Al₉Cu₂Pt₄ (space group P1̄) by DFT (r2SCAN) => DOS near EF (about ±0.4 eV) 0.203 states/eV per atom
Mg3Pt12Ag (space group P4/mmm), Zn substituting for Mg (site 1 of 2), 1 in 6 by r2SCAN+SOC => DOS near EF (about ±0.4 eV) 0.750 states/eV per atom
NbO (space group Pm-3m) by DFT (PBEsol) => DOS near EF (about ±0.4 eV) 0.394 states/eV per atom
LaScNi4 (space group F-43m), Hf substituting for Sc, 1 in 4 by hybrid DFT (HSE06) => DOS near EF (about ±0.4 eV) 0.409 states/eV per atom
MgScIr4Ga2 (space group P4/mmm), Sn substituting for Ga (site 2 of 2), 25% Sn by TM => DOS near EF (about ±0.4 eV) 0.161 states/eV per atom
Nb13Au3 (space group Amm2) by r2SCAN+SOC => DOS near EF (about ±0.4 eV) 0.813 states/eV per atom
Hf₂P₄ScY (space group P2/m) by r2SCAN+SOC => DOS near EF (about ±0.4 eV) 0.324 states/eV per atom
CMo₃N₃Ta (space group P3m1), neutral carbon-on-nitrogen antisite (CN) (site 2 of 3), 32-atom cell by DFT (r2SCAN) => DOS near EF (about ±0.4 eV) 0.300 states/eV per atom
Ga₆RhSr (space group P4/mmm), neutral vacant gallium site (VGa) (5-fold site), 32-atom cell by DFT (r2SCAN) => DOS near EF (about ±0.4 eV) 0.373 states/eV per atom
Al₅Pd (space group I4/mcm), neutral interstitial nitrogen atom (Nᵢ), 48-atom cell by DFT (r2SCAN) => DOS near EF (about ±0.4 eV) 0.242 states/eV per atom
GaPt₆Y (space group P4/mmm), neutral vacant platinum site (VPt) (next to 8 Pt and 4 Y), 32-atom cell by DFT (r2SCAN) => DOS near EF (about ±0.4 eV) 0.577 states/eV per atom
Ge₂NiPd (space group P2₁/m), substitutional gallium impurity at the germanium site (GaGe) (8-fold site), 25% Ga by r2SCAN+rVV10 => DOS near EF (about ±0.4 eV) 0.276 states/eV per atom
Al₂HfIr (space group Cmcm), substitutional ruthenium impurity at the iridium site (RuIr), 1 in 8 by r2SCAN+rVV10 => DOS near EF (about ±0.4 eV) 0.466 states/eV per atom
Ti5NbCN5 (space group P3m1) by hybrid DFT (HSE06) => DOS near EF (about ±0.4 eV) 0.293 states/eV per atom
beta-NbPt₃, substitutional aluminum impurity at the platinum site (AlPt) (site 3 of 4), 1 in 24 by DFT (r2SCAN) => DOS near EF (about ±0.4 eV) 0.475 states/eV per atom
CHf₂Mo₄N₅ (space group C2), neutral vacant molybdenum site (VMo) (site 2 of 2), 36-atom cell by DFT (r2SCAN) => DOS near EF (about ±0.4 eV) 0.327 states/eV per atom
BaLaTe2 (space group P4/mmm) by v2-sregTM => DOS near EF (about ±0.4 eV) 0.531 states/eV per atom
NiPd₂Te₄ (space group C2/m) by DFT (PBEsol) => DOS near EF (about ±0.4 eV) 0.552 states/eV per atom
CN₂Nb₃ (space group R32), substitutional tantalum impurity at the niobium site (TaNb) (site 1 of 2), 1 in 24 by DFT (PBEsol) => DOS near EF (about ±0.4 eV) 0.356 states/eV per atom
In₃Pd₂ (space group P3̄m1), substitutional antimony impurity at the indium site (SbIn) (11-fold site), 1 in 18 by r2SCAN-L (remark: doubtful) => DOS near EF (about ±0.4 eV) 0.309 states/eV per atom
Al₄Au₈Y (space group P1̄), neutral yttrium-on-gold antisite (YAu) (next to 4 Al, 5 Au and 1 Y), 26-atom cell by r2SCAN-L => DOS near EF (about ±0.4 eV) 0.320 states/eV per atom
purple plague (AuAl₂) by hybrid DFT (HSE06) (remark: doubtful) => DOS near EF (about ±0.4 eV) 0.301 states/eV per atom
MgO₆W₂ (space group Pmn2₁) by hybrid DFT (HSE06) => DOS near EF (about ±0.4 eV) 0.267 states/eV per atom
La₄Rh (space group I4₁/amd) by DFT (PBEsol) => DOS near EF (about ±0.4 eV) 1.264 states/eV per atom
S₄V₅ (space group I4/m), substitutional chlorine impurity at the sulfur site (Cl_S), 1 in 12 by DFT (r2SCAN) => DOS near EF (about ±0.4 eV) 0.619 states/eV per atom
C₆HfNb₇Si₂ (space group P3m1), substitutional phosphorus impurity at the carbon site (PC) (site 2 of 6), 16.7% P by DFT (r2SCAN) => DOS near EF (about ±0.4 eV) 0.402 states/eV per atom
Cu6As2PS7 (space group Pm), far pair by WC => DOS near EF (about ±0.4 eV) 0.311 states/eV per atom
GaLaPd₄Zn₇ (space group Cm), far pair by r2SCAN+SOC (remark: doubtful: the cells may differ in a second way, such as a distortion that only some of them made, so their differences needn't come from the stated change) => DOS near EF (about ±0.4 eV) 0.441 states/eV per atom
MgPdTi (space group P4/nmm), neutral palladium-on-titanium antisite (PdTi), 54-atom cell by DFT (r2SCAN) => DOS near EF (about ±0.4 eV) 0.542 states/eV per atom
MgMnIn4S8 (space group R3m) by HISS (remark: not the ground state) => DOS near EF (about ±0.4 eV) 0.000 states/eV per atom, maximum local spin moment 4.601 μ_B
CaIrNiP₂ (space group I4̄m2), substitutional carbon impurity at the phosphorus site (CP), 1 in 10 by DFT (r2SCAN) => DOS near EF (about ±0.4 eV) 0.463 states/eV per atom
Co₆Ir₆MoTa₂W (space group Imm2) by hybrid DFT (HSE06) (remark: doubtful: the cells may be in different spin or electronic states, so their differences needn't come from the stated change) => DOS near EF (about ±0.4 eV) 0.407 states/eV per atom